Calculated properties

SnSi2O6 (C222), using the GeSi2O6 cell parameters by DFT-PBE => computed band-gap energy 3.3 eV
K3NaMnCl6 (R-3c), ↑↓↑↓ spin stacking of (0001) planes by DFT-r2SCAN => magnetic moment 0.0 μB per atom
rock-salt AgCl (Fm-3m), +0.8% biaxial strain in the (111) plane by DFT-PBE (remark: doubtful) => harmonic mean of the directional hole effective masses 0.729 m_0
Ga4TeSe3 (P3m1) by PET-OMat-S+D3(BJ) (machine-learned potential) => isotropic shear modulus μ (Hill approximation) 17.62 GPa, aggregate Young's modulus Y (VRH) 44.22 GPa, second-order elastic constant C11 84.42 GPa, second-order elastic constant C12 24.05 GPa, second-order elastic constant C13 10.40 GPa, second-order elastic constant C33 37.83 GPa
SnReS2Se2, 2D sheet by DFT-PBE (remark: doubtful) => work function 5.1 eV
SiGe (Fm-3m) by RPBE => computed band-gap energy 0.0 eV; vs experiment: Si0.5Ge0.5 (alloy, amorphous): optical gap 1.43 eV (film, hydrogenated a-Si,Ge:H, about 50 at.% Ge, magnetron sputtered, Tauc plot)
Mo4SeTe7 (P3m1) by rVV10 => computed direct band gap 0.548 eV
Hf4ZrCN4 (R3m), biaxially strained by +1% in the (0001) plane by PET-MAD-S 1.6 (machine-learned potential) => volume 12 Å^3/atom
bismuth antimonate (BiSbO4) (P-4m2), under an applied pressure of 8 GPa by DFT-PBE => unit-cell edge length a 3.629 Å, length of lattice vector c 5.681 Å, theoretical density 8.762 g cm⁻³, mean nearest-neighbour (NN) spacing 2.172 Å, shortest Sb–neighbor distance in the first coordination shell 2.069 Å, maximum first-shell Sb–neighbour separation r_max 2.069 Å
HfSSe, 2D sheet by PET-OMat-S (machine-learned potential) => minimum optical phonon frequency ω_min at the Γ point (imaginary modes negative) 90.53 cm-1
Nb3WSe8 (Imm2) by PBE+D3(BJ) => theoretical density 7.267 g cm⁻³, mean nearest-neighbour (NN) spacing 2.570 Å, unit-cell edge length a 3.385 Å, unit-cell edge length b 25.20 Å, length of lattice vector c 5.863 Å, average distance from the Nb site to its 6 nearest neighbors 2.588 Å
ThIn4C4 (I4/m) by PET-OMat-S (machine-learned potential) => second-order elastic constant C44 17.87 GPa, Hill-averaged Poisson ratio 0.336, aggregate compressional wave velocity VP 4.478 km/s, transverse acoustic velocity vT in polycrystalline form 2.228 km/s, Debye temperature (elastic) 291.5 K
Al3InP4 (P-43m) by B3LYP => computed direct band gap 3.153 eV
Pb3HfSn2O9 (Cmmm) by DFT (LDA) => computed band-gap energy 2.6 eV
Au2CuSn3 (Cmc21), -1% biaxial strain in the (001) plane by DFT-PBE (remark: doubtful) => energy relative to the unstrained structure 2.160 meV per atom
titanium dioxide (TiO2) (P3121), +0.75% [0001] uniaxial strain by DFT-PBE => mean ε_trans -0.322 %
Ga5Al2N7 (R-3m) by PET-MAD-S 1.6 (machine-learned potential) (remark: without LO-TO splitting) => top zone-centre optical mode 749 cm-1
Ga3AlAs4 (P-4m2), biaxially strained by +1% in the (001) plane by r2SCAN+D3(BJ) (remark: without LO-TO splitting) => top zone-centre optical mode 383 cm-1
Nb2Ti3N5 (I4/mmm) by MACE-MPA-0 (machine-learned potential) (remark: without LO-TO splitting) => top zone-centre optical mode 544 cm-1
ScGaAl2N4 (Pm), biaxially strained by -1.6% in the (001) plane by DFT-PBE => maximum first-shell Sc–neighbour separation r_max 2.135 Å, strain perpendicular to the (001) plane 1.297 %
Sn2PtS3Se3 (Cm) by optB88-vdW => volume 24 Å^3/atom
BaPdF4 (I4/mcm), biaxially strained by -1.5% in the (110) plane by DFT-PBE => unit-cell edge length a 6.281 Å, length of lattice vector c 10.85 Å, theoretical density 4.964 g cm⁻³, mean nearest-neighbour (NN) spacing 2.110 Å, shortest Pd–neighbor distance in the first coordination shell 1.994 Å, maximum first-shell Pd–neighbour separation r_max 1.997 Å; vs experiment: unstrained BaPdF4 (KBrF4 type, I4/mcm): a = 6.12, c = 10.981 Å, density 5.16 g/cm³ (X-ray)
SrPbTi2O6 (P4/mmm) by DFT-PBE (remark: doubtful) => average electron effective mass 0.65 m_0
InGa2N3 (P3m1), +2% biaxial strain in the (0001) plane by DFT-PBEsol => unit-cell edge length a 3.357 Å, length of lattice vector c 16.03 Å, theoretical density 6.288 g cm⁻³, mean nearest-neighbour (NN) spacing 1.981 Å, shortest Ga–neighbor distance in the first coordination shell 1.931 Å, maximum first-shell Ga–neighbour separation r_max 2.023 Å